amorphous indium gallium zinc oxide with an atomic ratio of In:Ga:Zn = 10:1:1, O atom (bonded to 4 In; 2.99 Å from the defect) at an O vacancy holding one H (charge -1; as H on metal; the missing O was bonded to 2 In and 1 Ga; nearest metals In at 1.6 Å, In at 2.1 Å, Ga at 2.4 Å, Zn at 3.6 Å and In at 3.9 Å) by r2SCAN meta-GGA (remark: not checked against measurements; a learned potential made the glass; it may ionize in a larger cell; metals trap two of the electrons, and in HSE06 such forms are almost never as stable as charge +1; without the cell's charged background, about 0.2 eV higher per unit of positive charge; with the core hole its sign may differ) → initial-state O 1s core-level shift (CLS) from the mean O binding energy in the defect-free film 0.32 eV, O 1s binding energy shift in the initial-state approximation, relative to the same atom without the defect -0.02 eV
amorphous indium gallium zinc oxide with an atomic ratio of In:Ga:Zn = 2:3:1, O atom (bonded to 1 In and 2 Ga; 2.95 Å from the defect) at an O vacancy with one H 3.9 Å away (charge -1; as H on metal; the missing O was bonded to 1 In, 2 Ga and 1 Zn; the metals nearest to the vacant site are Zn at 1.5 Å, Ga at 1.8 Å, Ga at 2.1 Å, Zn at 2.6 Å and In at 3.6 Å) by r2SCAN meta-GGA (remark: not checked against measurements; a learned potential made the glass; metals trap two of the electrons, and in HSE06 such forms are almost never as stable as charge +1; without the cell's charged background, about 0.2 eV higher per unit of positive charge; with the core hole its sign may differ) → initial-state O 1s core-level shift (CLS) from the mean O binding energy in the defect-free film -0.06 eV, O 1s binding energy shift in the initial-state approximation, relative to the same atom without the defect -0.02 eV
amorphous InGaZnO₄, O atom (bonded to 2 In and 1 Ga; 3.54 Å from the defect) at an O vacancy holding one H (charge -1; as H on metal; the missing O was bonded to 2 Ga and 1 Zn; nearest metals Ga at 1.4 Å, Zn at 1.9 Å, Ga at 2.3 Å, Ga at 3.0 Å and Zn at 3.4 Å) by r2SCAN meta-GGA (remark: not checked against measurements; a learned potential made the glass; it may ionize in a larger cell; metals trap two of the electrons, and in HSE06 such forms are almost never as stable as charge +1; without the cell's charged background, about 0.2 eV higher per unit of positive charge; with the core hole its sign may differ) → initial-state O 1s core-level shift (CLS) from the mean O binding energy in the defect-free film -0.37 eV, O 1s binding energy shift in the initial-state approximation, relative to the same atom without the defect 0.10 eV
amorphous In₂O₃, O atom (bonded to 4 In; 3.40 Å from the defect) at an O vacancy with one H 2.8 Å away (charge -1; as H on metal; the missing O was bonded to 4 In; the metals nearest to the vacant site are In at 1.8 Å, In at 2.1 Å, In at 2.1 Å, In at 2.6 Å and In at 3.7 Å) by r2SCAN meta-GGA (remark: not checked against measurements; a learned potential made the glass; it may ionize in a larger cell; metals trap two of the electrons, and in HSE06 such forms are almost never as stable as charge +1; without the cell's charged background, about 0.2 eV higher per unit of positive charge; with the core hole its sign may differ) → initial-state O 1s core-level shift (CLS) from the mean O binding energy in the defect-free film 0.10 eV, O 1s binding energy shift in the initial-state approximation, relative to the same atom without the defect 0.06 eV
amorphous Ga-Zn oxide (Ga:Zn = 5:1), O atom (bonded to 3 Ga; 3.35 Å from the defect) at an O vacancy (charge 0; the missing O was bonded to 2 Ga and 1 Zn; nearest metals Ga at 1.6 Å, Ga at 1.7 Å, Zn at 2.6 Å, Ga at 3.0 Å and Ga at 3.3 Å) by r2SCAN meta-GGA (remark: not checked against measurements; a learned potential made the glass; with the core hole its sign may differ) → initial-state O 1s core-level shift (CLS) from the mean O binding energy in the defect-free film 0.17 eV, O 1s binding energy shift in the initial-state approximation, relative to the same atom without the defect -0.04 eV
amorphous indium gallium oxide with an atomic In:Ga ratio of 1:5, O atom (bonded to 3 Ga; 2.68 Å from the defect) at an O vacancy (charge +2; the missing O was bonded to 4 Ga; nearest metals Ga at 2.2 Å, Ga at 2.3 Å, Ga at 3.1 Å, Ga at 3.1 Å and Ga at 3.1 Å) by r2SCAN meta-GGA (remark: not checked against measurements; a learned potential made the glass; includes a lasting rearrangement of the glass; without the cell's charged background, about 0.2 eV higher per unit of positive charge; with the core hole its sign may differ) → initial-state O 1s core-level shift (CLS) from the mean O binding energy in the defect-free film -0.16 eV, O 1s binding energy shift in the initial-state approximation, relative to the same atom without the defect 0.32 eV
amorphous Ga-Zn oxide (Ga:Zn = 2:1), O atom (bonded to 3 Ga; 3.16 Å from the defect) at interstitial H (charge -1; as a hydroxyl; nearest metals Ga at 2.5 Å, Zn at 2.6 Å, Ga at 2.7 Å, Zn at 2.7 Å and Zn at 2.9 Å) by r2SCAN meta-GGA (remark: not checked against measurements; a learned potential made the glass; metals trap two of the electrons; includes a lasting rearrangement of the glass; without the cell's charged background, about 0.2 eV higher per unit of positive charge; with the core hole its sign may differ) → initial-state O 1s core-level shift (CLS) from the mean O binding energy in the defect-free film 0.31 eV, O 1s binding energy shift in the initial-state approximation, relative to the same atom without the defect -0.49 eV
amorphous In-Zn oxide (In:Zn = 5:1), O atom (bonded to 3 In and 1 Zn; 3.99 Å from the defect) at an O vacancy (charge 0; the missing O was bonded to 3 In; nearest metals In at 1.8 Å, In at 1.9 Å, In at 2.4 Å, Zn at 3.0 Å and In at 3.8 Å) by r2SCAN meta-GGA (remark: not checked against measurements; a learned potential made the glass; with the core hole its sign may differ) → initial-state O 1s core-level shift (CLS) from the mean O binding energy in the defect-free film -0.06 eV, O 1s binding energy shift in the initial-state approximation, relative to the same atom without the defect 0.00 eV
amorphous indium gallium oxide with an atomic In:Ga ratio of 1:2, O atom (bonded to 3 In; 3.80 Å from the defect) at interstitial H (charge +1; as a hydroxyl; nearest metals Ga at 2.4 Å, In at 2.6 Å, In at 2.7 Å, In at 2.9 Å and Ga at 3.1 Å) by r2SCAN meta-GGA (remark: not checked against measurements; a learned potential made the glass; without the cell's charged background, about 0.2 eV higher per unit of positive charge; with the core hole its sign may differ) → initial-state O 1s core-level shift (CLS) from the mean O binding energy in the defect-free film -0.03 eV, O 1s binding energy shift in the initial-state approximation, relative to the same atom without the defect 0.01 eV
amorphous indium gallium zinc oxide with an atomic ratio of In:Ga:Zn = 1:4:1, O atom (bonded to 3 Ga; 3.75 Å from the defect) at an O vacancy holding two H (charge 0; as two H on metals; the missing O was bonded to 3 Ga; nearest metals Ga at 2.1 Å, Ga at 2.3 Å, Ga at 2.9 Å, Zn at 3.0 Å and Ga at 3.2 Å) by r2SCAN meta-GGA (remark: not checked against measurements; a learned potential made the glass; includes a lasting rearrangement of the glass; with the core hole its sign may differ) → initial-state O 1s core-level shift (CLS) from the mean O binding energy in the defect-free film 0.16 eV, O 1s binding energy shift in the initial-state approximation, relative to the same atom without the defect -0.27 eV
amorphous indium gallium zinc oxide with an atomic ratio of In:Ga:Zn = 1:1:2, O atom (bonded to 2 Ga and 1 Zn; 3.11 Å from the defect) at an O vacancy with one H 2.2 Å away (charge -1; as H on metal; the missing O was bonded to 2 Ga and 1 Zn; the metals nearest to the vacant site are Ga at 1.6 Å, Zn at 1.7 Å, Ga at 2.7 Å, Zn at 3.1 Å and Zn at 3.2 Å) by r2SCAN meta-GGA (remark: not checked against measurements; a learned potential made the glass; metals trap two of the electrons, and in HSE06 such forms are almost never as stable as charge +1; includes a lasting rearrangement of the glass; without the cell's charged background, about 0.2 eV higher per unit of positive charge; with the core hole its sign may differ) → initial-state O 1s core-level shift (CLS) from the mean O binding energy in the defect-free film -0.01 eV, O 1s binding energy shift in the initial-state approximation, relative to the same atom without the defect -0.23 eV
amorphous In-Ga-Zn oxide (In:Ga:Zn = 4:1:1), O atom (bonded to 2 In and 1 Ga; 3.16 Å from the defect) at interstitial H (charge +1; as a hydroxyl; nearest metals Zn at 2.4 Å, Zn at 2.5 Å, In at 2.6 Å, Ga at 2.6 Å and Ga at 2.8 Å) by r2SCAN meta-GGA (remark: not checked against measurements; a learned potential made the glass; without the cell's charged background, about 0.2 eV higher per unit of positive charge; with the core hole its sign may differ) → initial-state O 1s core-level shift (CLS) from the mean O binding energy in the defect-free film -0.21 eV, O 1s binding energy shift in the initial-state approximation, relative to the same atom without the defect 0.09 eV
amorphous In-Ga-Zn oxide (In:Ga:Zn = 3:1:1), O atom (bonded to 1 In and 2 Zn; 3.06 Å from the defect) at an O vacancy (charge +2; the missing O was bonded to 2 In and 2 Zn; nearest metals Zn at 2.1 Å, In at 2.2 Å, In at 2.4 Å, Zn at 3.1 Å and In at 3.8 Å) by r2SCAN meta-GGA (remark: not checked against measurements; a learned potential made the glass; without the cell's charged background, about 0.2 eV higher per unit of positive charge; with the core hole its sign may differ) → initial-state O 1s core-level shift (CLS) from the mean O binding energy in the defect-free film 0.65 eV, O 1s binding energy shift in the initial-state approximation, relative to the same atom without the defect 0.82 eV